Calculated properties

- Nb2VSi2 (space group P4/mbm), neutral Vac_{Si} center, 30-atom cell, chemical potentials of the pure elements: HSE (remark: doubtful: it includes the strain energy of another functional's geometry) energy of formation 2.78 eV
- Hf4Cr2CN5 (space group P-3m1), neutral C interstitial, 48-atom cell: optB86b-vdW (remark: doubtful) N(E) within ~0.4 eV of EF 0.335 states/eV per atom, spin polarization around the Fermi energy -8.98 %, total magnetic moment per cell 13.56 μ_B, largest local spin magnetic moment μ_spin 2.288 μ_B